Computed values

At the WC level, Br3Cs2F3In2 (space group R3m) shows a hole conductivity effective mass (directional harmonic mean) of 1.259 m_e. At the DFT (PBE) level, O3SrTi (space group Imma) (remark: doubtful) shows a hole conductivity effective mass (directional harmonic mean) of 1.455 m_e. At the DFT (PBEsol) level, InO4Ta (space group Cmmm) shows a hole conductivity effective mass (directional harmonic mean) of 1.912 m_e. According to RPBE, CdN2Ti (space group R-3m) has a hole conductivity effective mass (directional harmonic mean) of 0.327 m_e.